First-principles data

| crystal | symmetry | system | method | remark | result |
|---|---|---|---|---|---|
| MnFe3Ni4 | #10 | neutral Mn vacancy defect, 32-atom host supercell, chemical potentials taken from the elemental phases | r²SCAN | doubtful: it includes the strain energy of another functional's geometry | E_form 1.09 eV |
| Ba3Ru2O7 | #139 | - | MACE-MPA-0 (machine-learned potential) | - | bulk modulus 112 GPa |
| (1 0 1)-oriented Rb2ZrCl4Br2 surface | #87 | film thickness 17.9 Å | GAM | - | ionization potential (IP) 6.65 eV |
| Cu3Sn | - | (001)-oriented slab, around 10 angstroms thick, outermost tin swapped out for aluminum | GGA-PBEsol | - | average nearest-neighbor distance ⟨d_NN⟩ 2.531 Å; distance between the outermost atomic planes 7.421 Å; distance from a substituted site to the nearest host atom in the film 2.508 Å |
| (1 0 1)-oriented Y5PtAu4 surface | #123 | film thickness 6.9 Å | GGA-PBEsol | - | electronic DOS in a window of about ±0.2 eV centered on the Fermi energy 0.719 states/eV per atom |
| CuTeSeCl | #14 | - | r2SCAN+D3(BJ) | doubtful | electron effective mass 0.83 mₑ |
| Cd25Fe2S27 | #160 | pair in the far arrangement | GGA-PBEsol | doubtful | energy of the pair relative to the two isolated defects 0.282 eV |
| (1 0 0)-oriented Al2MoO6 surface | #136 | film thickness 6.7 Å | MS1 | doubtful: it includes the strain energy of another functional's geometry | γ_surf 1.14 J/m^2 |